Relaxed structures from a DFT study of Al(CH3)3 adsorbed on Al/Ir-terminated IrAl(110) precovered with 9.8 F per nm²

They can include metastable forms and reference structures, such as a clean host or a free molecule. Learned potentials proposed many of the starting structures, and made any amorphous part.

A slab (Al33C3F10H9Ir32), relaxed in rev-vdW-DF2 with the first 32 atoms held:
87
Lattice="10.4141 0 0 -3.4714 9.8185 0 0 0 25" pbc="T T F"
Ir 0.868 1.227 6
Al 3.471 1.227 6
Ir 6.075 1.227 6
Al 8.678 1.227 6
Al 0 3.682 6
Ir 2.603 3.682 6
Al 5.207 3.682 6
Ir 7.81 3.682 6
Ir -0.868 6.136 6
Al 1.736 6.136 6
Ir 4.339 6.136 6
Al 6.943 6.136 6
Al -1.736 8.591 6
Ir 0.868 8.591 6
Al 3.471 8.591 6
Ir 6.075 8.591 6
Al 0 0 8.126
Ir 2.603 0 8.126
Al 5.207 0 8.126
Ir 7.81 0 8.126
Ir -0.868 2.455 8.126
Al 1.736 2.455 8.126
Ir 4.339 2.455 8.126
Al 6.943 2.455 8.126
Al -1.736 4.909 8.126
Ir 0.868 4.909 8.126
Al 3.471 4.909 8.126
Ir 6.075 4.909 8.126
Ir -2.603 7.364 8.126
Al 0 7.364 8.126
Ir 2.603 7.364 8.126
Al 5.207 7.364 8.126
Al 3.462 1.217 10.212
Ir 0.822 1.264 10.188
Ir 7.84 3.647 10.249
Al -0.008 3.68 10.217
Ir 2.617 3.686 10.237
Al 5.22 3.679 10.233
Ir -0.909 6.148 10.212
Al 1.718 6.147 10.2
Ir 4.322 6.12 10.213
Al 6.924 6.15 10.222
Al -1.719 8.597 10.217
Ir 0.865 8.616 10.217
Al 3.494 8.577 10.248
Ir 6.033 8.624 10.182
Ir 6.116 1.2 10.252
Al 8.68 1.206 10.374
Ir 7.596 7.58 12.123
Ir 2.371 0.143 12.163
Ir 4.284 2.45 12.163
Ir 0.736 5.048 12.157
Ir 5.98 5.011 12.171
Ir 2.437 7.398 12.174
Ir -0.814 2.61 12.401
Ir 4.286 9.64 12.43
Al 1.711 2.543 12.487
Al 6.957 2.461 12.504
Al 3.477 4.885 12.636
Al -1.745 5.17 12.635
Al 1.591 9.709 12.605
Al 10.32 0.12 12.811
Al 5.219 7.266 13.19
Al 0.389 7.077 13.729
F 2.352 3.859 13.803
F 0.115 8.867 13.847
F 4.93 1.136 13.878
F 7.473 4.789 13.885
F 3.657 6.246 13.899
F -1.392 6.744 13.862
F 7.082 2.364 14.306
C -0.449 3.223 14.508
H 0.126 4.166 14.502
F 10.154 0.282 14.616
H 3.111 8.38 14.628
C 3.758 9.271 14.571
F 5.914 7.307 14.733
Al 8.57 1.31 14.768
H 6.602 0.223 15.047
H 0.178 2.553 15.115
H 9.062 3.505 15.076
F 0.989 6.643 15.23
H 4.593 8.981 15.232
C 8.46 1.423 16.717
H 7.455 1.743 17.035
H 8.659 0.443 17.178
H 9.18 2.133 17.151

A slab (Al33C3F10H9Ir32), relaxed in rev-vdW-DF2 with the first 32 atoms held:
87
Lattice="10.4141 0 0 -3.4714 9.8185 0 0 0 25" pbc="T T F"
Ir 0.868 1.227 6
Al 3.471 1.227 6
Ir 6.075 1.227 6
Al 8.678 1.227 6
Al 0 3.682 6
Ir 2.603 3.682 6
Al 5.207 3.682 6
Ir 7.81 3.682 6
Ir -0.868 6.136 6
Al 1.736 6.136 6
Ir 4.339 6.136 6
Al 6.943 6.136 6
Al -1.736 8.591 6
Ir 0.868 8.591 6
Al 3.471 8.591 6
Ir 6.075 8.591 6
Al 0 0 8.126
Ir 2.603 0 8.126
Al 5.207 0 8.126
Ir 7.81 0 8.126
Ir -0.868 2.455 8.126
Al 1.736 2.455 8.126
Ir 4.339 2.455 8.126
Al 6.943 2.455 8.126
Al -1.736 4.909 8.126
Ir 0.868 4.909 8.126
Al 3.471 4.909 8.126
Ir 6.075 4.909 8.126
Ir -2.603 7.364 8.126
Al 0 7.364 8.126
Ir 2.603 7.364 8.126
Al 5.207 7.364 8.126
Ir 0.838 1.242 10.188
Al 3.446 1.237 10.246
Al 0.019 3.667 10.232
Ir 2.609 3.698 10.176
Al 5.21 3.697 10.229
Ir -0.894 6.114 10.226
Ir 4.307 6.137 10.209
Al 6.914 6.154 10.2
Al -1.723 8.586 10.193
Ir 0.869 8.598 10.214
Ir 6.026 8.62 10.181
Ir 6.105 1.212 10.27
Al 8.693 1.209 10.346
Ir 7.838 3.652 10.251
Al 1.694 6.128 10.276
Al 3.49 8.581 10.25
Ir 2.411 0.043 12.146
Ir 7.608 7.557 12.098
Ir 4.247 2.547 12.176
Ir 5.988 5.054 12.152
Ir 2.441 7.43 12.218
Ir 0.955 4.754 12.295
Ir -0.721 2.551 12.395
Ir 4.339 9.658 12.418
Al 6.974 2.479 12.463
Al -1.691 5.11 12.511
Al 1.658 9.794 12.507
Al 3.487 4.949 12.556
Al 10.37 0.088 12.813
Al 1.849 2.356 12.983
Al 5.242 7.292 13.22
F -1.188 6.544 13.695
F 7.493 4.804 13.768
Al 0.504 7.219 13.778
F 4.937 1.092 13.854
F 3.714 6.292 13.903
F -0.137 8.859 13.964
H 0.592 4.591 14.143
F 7.077 2.418 14.247
C -0.244 3.731 14.199
F 10.204 0.314 14.6
F 2.155 2.28 14.649
C 3.872 9.396 14.597
Al 8.649 1.417 14.654
H -1.062 4.255 14.709
F 5.977 7.352 14.742
H 3.258 8.487 14.703
H 0.3 3.132 14.943
H 6.683 0.345 15.033
F 1.037 6.723 15.283
H 4.721 9.16 15.266
C 8.789 1.97 16.519
H 8.413 2.99 16.682
H -0.591 1.912 16.888
H 8.181 1.302 17.151

A slab (Al33C3F10H9Ir32), relaxed in rev-vdW-DF2 with the first 32 atoms held:
87
Lattice="10.4141 0 0 -3.4714 9.8185 0 0 0 25" pbc="T T F"
Ir 0.868 1.227 6
Al 3.471 1.227 6
Ir 6.075 1.227 6
Al 8.678 1.227 6
Al 0 3.682 6
Ir 2.603 3.682 6
Al 5.207 3.682 6
Ir 7.81 3.682 6
Ir -0.868 6.136 6
Al 1.736 6.136 6
Ir 4.339 6.136 6
Al 6.943 6.136 6
Al -1.736 8.591 6
Ir 0.868 8.591 6
Al 3.471 8.591 6
Ir 6.075 8.591 6
Al 0 0 8.126
Ir 2.603 0 8.126
Al 5.207 0 8.126
Ir 7.81 0 8.126
Ir -0.868 2.455 8.126
Al 1.736 2.455 8.126
Ir 4.339 2.455 8.126
Al 6.943 2.455 8.126
Al -1.736 4.909 8.126
Ir 0.868 4.909 8.126
Al 3.471 4.909 8.126
Ir 6.075 4.909 8.126
Ir -2.603 7.364 8.126
Al 0 7.364 8.126
Ir 2.603 7.364 8.126
Al 5.207 7.364 8.126
Al 3.455 1.228 10.201
Ir 0.812 1.262 10.188
Al 0.01 3.671 10.248
Ir 2.606 3.667 10.192
Ir -0.871 6.127 10.244
Al 1.77 6.111 10.172
Ir 4.353 6.139 10.192
Al 6.936 6.151 10.202
Al -1.741 8.595 10.194
Ir 0.877 8.597 10.245
Al 3.486 8.585 10.249
Ir 6.024 8.632 10.188
Ir 6.103 1.213 10.283
Al 5.173 3.705 10.274
Ir 7.833 3.66 10.283
Al 8.671 1.232 10.368
Ir 2.419 0.115 12.128
Ir 0.873 5.005 12.143
Ir 2.516 7.325 12.142
Ir 7.639 7.5 12.128
Ir 4.159 2.498 12.193
Ir 5.973 5.063 12.193
Al 10.341 0.051 12.422
Ir -0.655 2.538 12.468
Al 6.834 2.53 12.455
Al -0.089 7.427 12.507
Ir 4.331 9.59 12.468
Al -1.702 4.962 12.574
Al 1.698 9.767 12.578
Al 5.24 7.284 13.25
Al 1.821 2.447 13.251
F -1.08 6.496 13.746
F 0.468 8.669 13.747
Al 4.002 4.532 13.792
F 4.905 1.151 13.854
F 7.496 4.808 13.853
F 2.152 4.264 13.966
F 3.638 6.363 13.965
F 7.064 2.369 14.269
Al 8.563 1.325 14.44
C -0.594 3.383 14.548
H -0.266 4.435 14.529
H 2.702 8.558 14.535
C 3.56 9.25 14.547
F 1.947 1.696 14.768
F 5.991 7.4 14.767
H 6.629 0.302 15.09
H 8.875 3.444 15.114
H 0.155 2.868 15.158
H 4.308 8.75 15.172
F 4.559 4.136 15.309
C 9.246 0.774 16.185
H 6.054 9.528 16.167
H -0.285 1.341 16.506
H 8.464 0.897 16.951

A slab (Al33C3F10H9Ir32), relaxed in rev-vdW-DF2 with the first 32 atoms held:
87
Lattice="10.4141 0 0 -3.4714 9.8185 0 0 0 25" pbc="T T F"
Ir 0.868 1.227 6
Al 3.471 1.227 6
Ir 6.075 1.227 6
Al 8.678 1.227 6
Al 0 3.682 6
Ir 2.603 3.682 6
Al 5.207 3.682 6
Ir 7.81 3.682 6
Ir -0.868 6.136 6
Al 1.736 6.136 6
Ir 4.339 6.136 6
Al 6.943 6.136 6
Al -1.736 8.591 6
Ir 0.868 8.591 6
Al 3.471 8.591 6
Ir 6.075 8.591 6
Al 0 0 8.126
Ir 2.603 0 8.126
Al 5.207 0 8.126
Ir 7.81 0 8.126
Ir -0.868 2.455 8.126
Al 1.736 2.455 8.126
Ir 4.339 2.455 8.126
Al 6.943 2.455 8.126
Al -1.736 4.909 8.126
Ir 0.868 4.909 8.126
Al 3.471 4.909 8.126
Ir 6.075 4.909 8.126
Ir -2.603 7.364 8.126
Al 0 7.364 8.126
Ir 2.603 7.364 8.126
Al 5.207 7.364 8.126
Ir 0.843 1.249 10.182
Al 3.486 1.207 10.221
Al 8.661 1.24 10.242
Ir 6.068 1.258 10.232
Al 0.005 3.693 10.243
Ir 2.58 3.691 10.21
Ir 7.794 3.675 10.214
Al 1.757 6.122 10.22
Ir -0.885 6.157 10.182
Ir 4.338 6.165 10.231
Al 6.931 6.15 10.238
Al -1.732 8.603 10.244
Ir 0.843 8.599 10.214
Ir 6.055 8.585 10.215
Al 5.179 3.695 10.259
Al 3.441 8.61 10.254
Ir 7.674 0.055 12.231
Ir 2.394 0.215 12.184
Ir 4.103 2.564 12.201
Ir 9.448 2.554 12.216
Ir 5.96 4.959 12.23
Ir 0.685 5.119 12.179
Ir 2.39 7.476 12.196
Ir 7.718 7.463 12.214
Al 10.299 0.049 12.369
Al 8.587 4.966 12.357
Al 6.774 2.33 12.712
Al 5.077 7.258 12.712
Al 1.67 2.713 12.795
Al -0.037 7.644 12.793
Al 3.856 4.633 13.669
Al 2.156 9.509 13.798
F 5.366 1.517 13.917
F 7.014 3.598 13.938
F 3.682 6.45 13.928
F 5.312 8.597 13.887
F 0.313 9.231 13.923
F 0.521 2.204 14.044
F 2.058 4.371 13.95
F -1.186 7.058 14.009
H 6.726 5.959 14.927
F 4.354 4.226 15.295
F 2.646 9.075 15.33
C 6.474 6.223 15.974
H 5.888 7.155 15.965
H 7.267 2.883 16.469
H 7.428 6.431 16.486
Al 5.474 4.71 16.784
H 5.751 2.144 17.074
C 6.429 3.006 17.172
H 3.461 6.022 17.714
C 4.073 5.204 18.125
H 6.826 3.018 18.198
H 3.435 4.34 18.357
H 4.561 5.55 19.048

A slab (Al33C3F10H9Ir32), relaxed in rev-vdW-DF2 with the first 32 atoms held:
87
Lattice="10.4141 0 0 -3.4714 9.8185 0 0 0 25" pbc="T T F"
Ir 0.868 1.227 6
Al 3.471 1.227 6
Ir 6.075 1.227 6
Al 8.678 1.227 6
Al 0 3.682 6
Ir 2.603 3.682 6
Al 5.207 3.682 6
Ir 7.81 3.682 6
Ir -0.868 6.136 6
Al 1.736 6.136 6
Ir 4.339 6.136 6
Al 6.943 6.136 6
Al -1.736 8.591 6
Ir 0.868 8.591 6
Al 3.471 8.591 6
Ir 6.075 8.591 6
Al 0 0 8.126
Ir 2.603 0 8.126
Al 5.207 0 8.126
Ir 7.81 0 8.126
Ir -0.868 2.455 8.126
Al 1.736 2.455 8.126
Ir 4.339 2.455 8.126
Al 6.943 2.455 8.126
Al -1.736 4.909 8.126
Ir 0.868 4.909 8.126
Al 3.471 4.909 8.126
Ir 6.075 4.909 8.126
Ir -2.603 7.364 8.126
Al 0 7.364 8.126
Ir 2.603 7.364 8.126
Al 5.207 7.364 8.126
Ir 6.038 1.234 10.199
Al 8.677 1.227 10.219
Ir 0.859 1.26 10.244
Al -0.013 3.719 10.243
Ir 2.621 3.661 10.181
Ir 7.8 3.661 10.205
Ir 4.325 6.138 10.209
Al 6.938 6.122 10.165
Ir -0.859 6.157 10.209
Al 1.755 6.154 10.24
Ir 0.872 8.609 10.233
Ir 6.11 8.588 10.222
Al 3.454 1.226 10.273
Al 5.185 3.68 10.266
Al -1.733 8.577 10.277
Al 3.505 8.603 10.255
Ir 6.076 4.994 12.138
Ir 7.723 0.139 12.169
Ir 9.516 2.51 12.155
Ir 0.942 4.877 12.194
Ir 7.758 7.181 12.16
Ir 2.775 7.359 12.239
Ir -0.886 9.734 12.321
Ir 4.291 2.458 12.361
Al -3.395 9.702 12.434
Al 5.179 0.066 12.547
Al 6.836 2.526 12.484
Al 1.763 2.427 12.616
Al 0.105 7.356 12.558
Al 3.445 4.885 12.683
F 7.976 3.109 13.715
F 5.872 9.485 13.747
F 8.3 5.729 13.808
F 0.521 2.046 13.86
F 5.994 6.824 13.901
F 1.875 8.803 13.94
Al -0.476 5.226 14.201
Al 4.315 7.102 14.203
F -0.002 6.978 14.379
F 3.895 5.333 14.472
C -1.166 9.6 14.481
H -1.797 8.744 14.759
H 1.851 0.678 14.911
Al 4.332 2.383 14.889
H -0.177 9.423 14.925
H 6.509 0.944 15.309
H 1.913 3.279 15.603
F 4.035 7.92 15.613
F -0.37 4.439 15.654
C 5.969 1.768 15.799
H 6.676 2.61 15.906
C 2.855 2.942 16.055
H 3.249 3.78 16.656
H 5.694 1.434 16.813
H 2.624 2.123 16.756

A slab (Al32F10Ir32), relaxed in rev-vdW-DF2 with the first 32 atoms held:
74
Lattice="10.4141 0 0 -3.4714 9.8185 0 0 0 25" pbc="T T F"
Ir 0.868 1.227 6
Al 3.471 1.227 6
Ir 6.075 1.227 6
Al 8.678 1.227 6
Al 0 3.682 6
Ir 2.603 3.682 6
Al 5.207 3.682 6
Ir 7.81 3.682 6
Ir -0.868 6.136 6
Al 1.736 6.136 6
Ir 4.339 6.136 6
Al 6.943 6.136 6
Al -1.736 8.591 6
Ir 0.868 8.591 6
Al 3.471 8.591 6
Ir 6.075 8.591 6
Al 0 0 8.126
Ir 2.603 0 8.126
Al 5.207 0 8.126
Ir 7.81 0 8.126
Ir -0.868 2.455 8.126
Al 1.736 2.455 8.126
Ir 4.339 2.455 8.126
Al 6.943 2.455 8.126
Al -1.736 4.909 8.126
Ir 0.868 4.909 8.126
Al 3.471 4.909 8.126
Ir 6.075 4.909 8.126
Ir -2.603 7.364 8.126
Al 0 7.364 8.126
Ir 2.603 7.364 8.126
Al 5.207 7.364 8.126
Ir 6.067 8.583 10.111
Al 3.476 1.236 10.198
Al 8.698 1.204 10.229
Ir 0.864 1.263 10.161
Ir 2.585 3.719 10.24
Al 5.227 3.687 10.234
Ir 4.313 6.108 10.216
Al 6.922 6.133 10.246
Ir -0.932 6.162 10.241
Al 1.7 6.153 10.23
Al -1.713 8.614 10.248
Ir 0.862 8.618 10.231
Al 3.481 8.56 10.221
Ir 6.125 1.188 10.307
Al -0.017 3.688 10.255
Ir 7.809 3.655 10.266
Ir 2.394 0.219 12.181
Ir -0.77 2.321 12.193
Ir 4.244 2.509 12.157
Ir 5.97 5.036 12.219
Ir 0.685 5.077 12.215
Ir 2.488 7.418 12.2
Ir 7.464 7.711 12.162
Ir 4.618 9.541 12.185
Al 6.842 2.411 12.524
Al 1.681 2.608 12.539
Al 1.615 9.724 12.572
Al 3.452 4.877 12.674
Al -1.675 5.499 12.768
Al 0.029 0.151 13.276
Al 5.122 7.232 13.314
F 5.854 1.115 13.713
F 8.043 2.495 13.793
F 2.119 3.989 13.825
Al 0.509 7.219 13.833
F 7.54 4.907 13.888
F -1.306 7 13.935
F 0.366 9.084 13.923
F 3.605 6.216 13.964
F 0.258 0.389 14.911
F 5.673 7.608 14.852
F 1.061 6.764 15.329
